Computed values

AM05 run on B2 W0.5Mo0.5, initial space group P4/mmm finished: total energy with respect to the CsCl structure type = 1.82 meV per atom
LDA run on Ni3Fe [Pmmn] finished: total magnetic moment per atom = 1.10 μB/atom [experimental value: Ni3Fe (Cu3Au type, Pm-3m): saturation moment per atom = 1.2 μB (0 K, ordered state)]
LDA run on PbAl2HfO6 [P4/mmm, No. 123] (remark: doubtful) finished: hole effective mass mh* harmonically averaged over directions = 0.443 m₀
PBEsol run on Pb3Sn2TiO9 [Pm, No. 6], +0.8% equibiaxial strain in (001) finished: cell parameter a = 4.151 angstrom, b = 4.061 angstrom, lattice parameter c = 12.01 angstrom, theoretical density = 8.623 g/cm3, mean nearest-neighbor separation = 2.063 angstrom, shortest Pb–neighbor distance in the first coordination shell = 2.371 angstrom
PBEsol run on KBi4O6I [P6/mmm] (remark: doubtful) finished: hole effective mass mh* harmonically averaged over directions = 1.581 m₀
PBE run on LaCo2GeSi [I4mm], -0.75% biaxial strain in the (110) plane finished: cell parameter a = 4.013 angstrom, lattice parameter c = 10.26 angstrom, theoretical density = 7.185 g/cm3, mean nearest-neighbor separation = 2.469 angstrom, shortest Ge–neighbor distance in the first coordination shell = 2.368 angstrom, maximum first-shell Ge–neighbour separation r_max = 2.368 angstrom
PBEsol run on ordered WS1.5Se0.5, 2D sheet, uniaxial strain of +0.5% parallel to the shortest primitive vector (remark: doubtful) finished: CBM depth below vacuum = 3.54 eV
PBEsol run on ordered Sn0.5Si0.5C [P3m1, No. 156], -1.5% equibiaxial strain in (0001) finished: out-of-plane strain normal to (0001) = 0.437 %
PET-OMat-S (machine-learned potential) run on Ti2Nb2CoRu3 [Fmmm], -2.25% biaxial strain in the (100) plane finished: energy difference ΔE with respect to the unstrained lattice = 11.92 meV per atom, direction-averaged in-plane stress σip (positive for tension) = -5.226 GPa
MACE-MPA-0 (machine-learned potential) run on CdHg4S4Te [R3m] finished: VRH shear modulus G = 13.71 GPa, VRH-averaged elastic modulus E = 37.19 GPa, elastic stiffness constant C11 = 61.03 GPa, elastic stiffness constant C12 = 36.21 GPa, elastic stiffness constant C13 = 29.80 GPa, elastic stiffness constant C33 = 76.09 GPa
TPSS run on KCuTiN2 [P-4m2, No. 115], +1% equibiaxial strain in (001) finished: hole effective mass mh* harmonically averaged over directions = 1.488 m₀
SevenNet-0 (machine-learned potential) run on SnPbHf2O6 [Amm2, No. 38] finished: volume = 14.5 Å3/atom
PBE+D3(BJ) run on AlB7N6P2 [Pm, No. 6], at 1.5 GPa finished: cell parameter a = 4.322 angstrom, b = 2.560 angstrom, lattice parameter c = 16.18 angstrom, theoretical density = 2.314 g/cm3, mean nearest-neighbor separation = 1.590 angstrom, shortest Al–neighbor distance in the first coordination shell = 2.560 angstrom
WC run on InAlSe3 [R-3, No. 148] finished: average DOS within approximately ±0.2 eV of the Fermi level = 0.007 states/eV per atom
rev-vdW-DF2 run on ordered Sn0.5Ge0.5Se [Pmn2_1, No. 31] finished: cell parameter a = 4.035 angstrom, b = 11.33 angstrom, lattice parameter c = 4.453 angstrom, theoretical density = 5.698 g/cm3, mean nearest-neighbor separation = 2.686 angstrom
PBE+D3(BJ) run on NaBaLaTeO6 [F-43m, No. 216] (remark: doubtful) finished: hole effective mass mh* harmonically averaged over directions = 1.474 m₀
rev-vdW-DF2 run on BAs [P6_3/mmc, No. 194], [11-20] axis strained uniaxially by +3% (remark: doubtful) finished: lattice parameter c = 7.421 angstrom
PBE+D3(BJ) run on Zn2NCl [P3m1], +2% biaxial strain in the (0001) plane finished: lowest optical phonon frequency at Γ (imaginary shown as negative) = 70.01 cm⁻¹
PBE+D3(BJ) run on WTiS3Se [P3m1, No. 156] finished: volume = 18.5 Å3/atom
PBEsol run on ScInAl2O6 [R3, No. 146], -1% equibiaxial strain in (11-20) finished: out-of-plane strain normal to (11-20) = 0.702 %
r2SCAN run on ordered Sc0.5In0.5N [P4/mmm, No. 123] finished: elastic stiffness constant C33 = 315.8 GPa, elastic stiffness constant C44 = 141.9 GPa
rigid-ion Morse (force field) run on ZnSnO3 [C2/m, No. 12] finished: compression modulus = 150 GPa
r2SCAN run on PdIn [Pm-3m] finished: volume = 17.5 Å3/atom
LAK run on ordered MoSe1.25S0.75 [Cm, No. 8], [010] axis strained uniaxially by +0.5% (remark: doubtful) finished: average electron effective mass = 0.72 m₀